Sc<sub>2</sub>Fe<sub>2</sub>RuAl (C2/m), (11-2) surface plane by r²SCAN → surface energy 1.93 J/m²
ordered In<sub>0.2</sub>Al<sub>0.8</sub>N (Cmc2<sub>1</sub>), (010) surface plane by r²SCAN → surface energy 2.13 J/m²
Mg15PtO16 (P42/mmc), (001) surface by r²SCAN (remark: perhaps lowered by a distortion) → surface energy 0.26 J/m²
Y<sub>3</sub>MgONSe<sub>3</sub> (P2<sub>1</sub>/m), (20-3) surface plane by r2SCAN+rVV10 → surface energy 0.91 J/m²
Li<sub>3</sub>Ir<sub>3</sub>In<sub>2</sub> (P-4m2), (100) surface plane by r2SCAN+rVV10 → surface energy 1.60 J/m²
Tl<sub>2</sub>ThTe<sub>3</sub> (C2/m), (131) surface plane by r²SCAN → surface energy 0.29 J/m²
Ta<sub>4</sub>Rh<sub>3</sub> (P6/mmm), (11-21) surface plane by r²SCAN → surface energy 2.43 J/m²
Zn<sub>19</sub>Sn(CN<sub>2</sub>)<sub>20</sub> (P1), (111) surface plane by r²SCAN → surface energy 0.38 J/m²
Al15GeTe8S16 (Cm), (110) surface by r2SCAN+rVV10 (remark: may be polar) → surface energy 0.65 J/m²
Mn(SCN)<sub>2</sub> (C2/m), (11-1) surface plane by r2SCAN+rVV10 → surface energy 0.25 J/m²
TiNi<sub>2</sub>Pt<sub>10</sub>Zn<sub>3</sub> (P4/mmm), (001) surface plane by r²SCAN → surface energy 2.06 J/m²
La<sub>4</sub>Bi<sub>2</sub>O<sub>9</sub> (P1), (101) surface plane by r²SCAN → surface energy 0.50 J/m²
Mn11Fe2Co25 (P-1), (010) surface by r²SCAN → surface energy 2.62 J/m²
Na<sub>3</sub>RhAu<sub>2</sub>Sn<sub>3</sub> (P-62m), (21-30) surface plane by r²SCAN → surface energy 0.65 J/m²
Cs2Li2SiO4 (P-1), (101) surface by r²SCAN → surface energy 0.30 J/m²
MgNi<sub>7</sub>Sn<sub>4</sub>O<sub>16</sub> (R-3m), (11-23) surface plane by r²SCAN → surface energy 1.59 J/m²